Calculated properties

At the ωB97M-V//ωB97X-D3(BJ) level, anion dissociation (TiH2Cl⁻ → TiHCl + H⁻, gas phase) (remark: not checked against measurements) shows a D(0 K) of 3.34 eV.
According to HISS, N-doped amorphous In-Ga-O (one N_O, In:Ga = 1:1) (at an O site originally bonded to Ga at 1.82 Å, In at 2.03 Å, Ga at 2.11 Å) (remark: a learned potential made the glass; not checked against measurements, and a related check on crystals missed; a single hole may be bound too weakly; one site in one model; includes a lasting rearrangement of the glass) has a U_eff of -0.16 eV.
At the RPBE//rev-vdW-DF2 level, the reaction TiCpCl3* + AlH3* → TiCpCl2* + AlH3Cl* on Al-terminated Al3Ti(110) (remark: this method puts whole depositions too far uphill) shows an energy of reaction with all species adsorbed separately of -0.53 eV.
At the rev-vdW-DF2 level, the reaction CH3CH2CHC* → CH3CHCHC* + H* on Si-terminated Mo3Si(110) (remark: this method missed its lab check) shows a transition-state energy relative to the adsorbed reactant of 1.01 eV.
According to optB88-vdW//r2SCAN+rVV10, MoO2Cl2 adsorbed on a full inhibitor layer of N,N-dimethylaniline (bound by PhNMe2 → C8H10N* + ½ H2; 2.0 per nm²) on clean (110) surface of molybdenum (lateral cell area: 1.54 nm²) (remark: not checked against measurements) has an E_ads of the molecule (negative = bound) of -2.75 eV.
According to hybrid DFT (HSE06), a missing gallium atom complexed with substitutional oxygen on the arsenic site in ZB gallium arsenide (charge -1, spin 1/2, about Cs symmetry, nucleus: As with 4 Ga at 2.45 to 2.47 Å, 4.16 Å from the atom with the most spin, mean of 2 alike, the higher in isotropic coupling's size of 2 such) (remark: the isotropic part lacks core polarization; in a test radical the isotropic part was over 25% off the all-electron value) has a smallest-magnitude principal value of the ⁷⁵As hyperfine tensor of -0.18 MHz, an arsenic-75 hyperfine tensor eigenvalue with the middle absolute value of -0.48 MHz and a ⁷⁵As hyperfine principal component A_zz (largest in magnitude) of 29.5 MHz.
According to optB88-vdW//rev-vdW-DF2, *CHNH2 → *CHNH + *H on the Hf/N-terminated HfN(100) facet (remark: the same calculation in rev-vdW-DF2 missed its lab check) has a transition-state energy relative to the adsorbed reactant of 0.51 eV.
At the hybrid DFT (HSE06) level, an O vacancy near the interface of monoclinic HfO2 with its (001) face on amorphous SiO2 (a-SiO2 side, 6.2 Å from interface 2, site with 2 Si nearest neighbors) (remark: one site in one model; a metastable level; includes a wider rearrangement of the stack; this method missed its lab check) shows a CTL (+1/0) relative to the m-HfO2 VBM of 2.16 eV, an energy of the monoclinic HfO2 CBM above the (+1/0) defect transition level of 3.52 eV, a (+1/0) charge transition level above the VBM of amorphous SiO2 of 2.76 eV and a thermodynamic transition level (+1/0), energy below the conduction band minimum of amorphous SiO2 of 4.71 eV.